Computed values

r²SCAN run on Bi/c-BN(001) contact finished: interface energy E_int = 5.19 J/m2
r²SCAN run on Mo3Si on Ge(110) finished: interface energy E_int = 1.58 J/m2
r²SCAN run on YRh on ZnO(0001) finished: interface energy E_int = -2.49 J/m2
r²SCAN run on Pt on AlGaSb2(001) finished: interface energy E_int = -2.27 J/m2
r²SCAN run on PdCoO₂/GaN(0001) contact finished: interface energy E_int = -1.64 J/m2
r²SCAN run on Ta₅Si₃/Si(111) contact, with Pt segregated at the interface finished: interface energy E_int = 0.97 J/m2
r²SCAN run on VPd₃/BAs(001) contact finished: interface energy E_int = 0.84 J/m2
r²SCAN run on ScGe on 3C-SiC(001) finished: interface energy E_int = 1.76 J/m2